Computed values

Zn diffusion along the coincidence interface of Cu(111) with N-terminated TiN(111) (matched at 4:3 surface cells, rotated by 30°, TiN strained by -2.4% and -2.4%) was studied in r2SCAN (remark: this method missed its lab check; an idealized interface), where its relative energy of substitutional Zn, referenced to the most stable Zn state there equals 0.00 eV and its ΔE(Zn_Cu–V_Cu) vs. the lowest-energy Zn configuration there equals 0.18 eV.
Within RPBE, Zn interface diffusion at the Cu(111) ∥ α-quartz SiO$_{2}$(0001) CSL interface (O-terminated) (4:1 coincidence cell, rotation angle 0°, SiO$_{2}$ strained by 2.8% and 2.8%) (remark: the same calculation in r2SCAN missed its lab check; an idealized interface) is found to have a relative energy of substitutional Zn, referenced to the most stable Zn state there of 0.00 eV, a ΔE(Zn_Cu–V_Cu) vs. the lowest-energy Zn configuration there of 0.06 eV and a relative energy of the Zn interstitial or interstitialcy, referenced to the most stable Zn state there of 0.30 eV.